[DFT-r2SCAN] trigonal Al₂NP in P3m1, trigonal: energy of formation = -0.86 eV per atom
[DFT-r2SCAN] cubic intermetallic Ir₂SnPb₃ in Pn3̄m, cubic (remark: doubtful: the k-mesh, or the interpolation on it, may be too coarse; without LO-TO splitting): top optical phonon = 139 cm⁻¹
[PET-MAD-S 1.6 (machine-learned potential)] orthorhombic intermetallic Nb₃Mo₅ in Fmmm, orthorhombic: energy of formation = -0.05 eV per atom
[r2SCAN+rVV10] MoP2 in Cmc21, -2% biaxial strain in the (100) plane: density of states within about 0.2 eV of the Fermi level = 0.172 states/eV per atom, energy relative to the unstrained cell = 16.00 meV/atom, mean in-plane stress, positive in tension = -8.853 GPa
[r2SCAN+SOC] orthorhombic intermetallic RuPt₂ in Cmcm, orthorhombic: density of states within about 0.4 eV of the Fermi level = 1.369 states/eV per atom
[r2SCAN+SOC] tetragonal intermetallic TaIr₂In in I4/mmm, tetragonal: calculated band gap = 0.00 eV
[SevenNet-0 (machine-learned potential)] Si2Ge3C in Imm2, at 5 GPa (remark: doubtful: it relaxed to a cell whose proportions differ from the given one's by over 8%): lowest optical phonon at the zone centre (negative if imaginary) = 95.78 cm⁻¹
[DFT-PBEsol] CaGe4O9 in C2: static permittivity = 14.0
[DFT-PBEsol] triclinic cadmium magnesium zinc sulfide Cd₂Mg₃ZnS₆ in P1, triclinic: volume = 22.6 Å³ per atom
[MACE-MPA-0 (machine-learned potential)] trigonal scandium tin carbide Sc₆Sn₂C in P3̄m1, trigonal: lowest optical phonon at the zone centre (negative if imaginary) = 92.73 cm⁻¹
[r2SCAN+SOC] Hg2Mg2S3Se in Pmm2: calculated band gap = 1.25 eV
[r2SCAN+D3(BJ)] trigonal NbMoS₃Se in P3m1, trigonal, -0.75% uniaxial strain along [11-20]: volume = 19.2 Å³ per atom
[DFT-r2SCAN] monoclinic yttrium silver lead sulfide YAgPb₂S₄ in P2/m, monoclinic (remark: doubtful): hole mass (harmonic mean over directions) = 0.437 m_e
[r2SCAN+D3(BJ)] Li4HgN2 in R-3m: volume = 10.9 Å³ per atom
[DFT-r2SCAN] monoclinic Na₂In₂Se₃Te in C2, monoclinic: lowest optical phonon at the zone centre (negative if imaginary) = 46.66 cm⁻¹, mean electronic relative permittivity = 5.078, long-wavelength refractive index (mean over directions) = 2.253
[r2SCAN+SOC] monoclinic Sc₆SbAs₂Se₃ in C2/m, monoclinic: density of states within about 0.4 eV of the Fermi level = 0.439 states/eV per atom
[LDA (VWN)] rhombohedral yttrium zirconium arsenide YZrAs₂ in R3̄m, rhombohedral, on the lattice of YZrP2: density of states within about 0.2 eV of the Fermi level = 0.405 states/eV per atom, mean Fermi velocity = 6.023 10⁵ m/s
[MACE-MPA-0 (machine-learned potential)] rhombohedral calcium lithium phosphide CaLi₄P₂ in R3̄m, rhombohedral: lowest optical phonon at the zone centre (negative if imaginary) = 130.8 cm⁻¹
[DFT-PBEsol] 2H-gallium monoarsenide, +6.75% shear strain between [0001] and [11-20]: calculated band gap = 0.30 eV [observed: unstrained GaAs (phase not stated): band gap 1.42 eV (298 K, direct, high purity)]
[MS1] tetragonal hafnium arsenide HfAs in P4/nmm, tetragonal: volume = 19.2 Å³ per atom
[SevenNet-0 (machine-learned potential)] hexagonal Zr₄B₂SbS in P6̄m2, hexagonal (remark: without LO-TO splitting): top optical phonon = 408 cm⁻¹
[PET-OMAD-S (machine-learned potential)] In3SbS3 in Cm: volume = 30.7 Å³ per atom
[PET-MAD-S 1.6+D3(BJ) (machine-learned potential)] Ba4AsSe2I in P2/m: shear modulus (Hill average) = 19.40 GPa, Young's modulus (Hill average) = 49.12 GPa, Poisson's ratio (Hill average) = 0.266, longitudinal speed of sound in a polycrystal = 3.500 km/s, transverse speed of sound in a polycrystal = 1.975 km/s, elastic Debye temperature = 194.6 K
[DFT-PBEsol] tetragonal strontium hafnium nickel arsenide SrHfNiAs₂ in I4̄m2, tetragonal, on the lattice of SrTiNiAs2 (remark: without LO-TO splitting): top optical phonon = 264 cm⁻¹
[HSEsol] 10H-ZnS in P63mc, -1.6% biaxial strain in the (0001) plane: calculated band gap = 3.28 eV [observed: unstrained ZnS (phase not stated): band gap 3.8 eV (298 K)]
[DFT-r2SCAN] orthorhombic chromium tetraboride in Immm, orthorhombic, -1.6% uniaxial strain along [100]: lowest optical phonon at the zone centre (negative if imaginary) = 388.4 cm⁻¹
[DFT (LDA)] cubic intermetallic MoNi₂ in Fd3̄m, cubic, on the lattice of NbNi2: density of states within about 0.2 eV of the Fermi level = 1.452 states/eV per atom, largest spin moment on one atom = 0.000 μB
[DFT-r2SCAN] hexagonal lanthanum copper germanide LaCuGe in P6̄m2, hexagonal: volume = 22.1 Å³ per atom
[r2SCAN+rVV10] monoclinic Se₂S in C2, monoclinic, +1% biaxial strain in the (010) plane (remark: doubtful: it relaxed to a cell whose proportions differ from the given one's by over 8%): calculated smallest direct gap = 1.514 eV
[DFT-r2SCAN] alpha-aluminum orthoarsenate, -0.75% biaxial strain in the (0001) plane (remark: without LO-TO splitting): top optical phonon = 1028 cm⁻¹
[DFT-r2SCAN] trigonal YAgSeS in P3m1, trigonal, 2 + 2 superlattice: volume = 24.8 Å³ per atom
[DFT-HSE06] tetragonal Bi₂VSbO₈ in I4̄, tetragonal: calculated band gap = 3.70 eV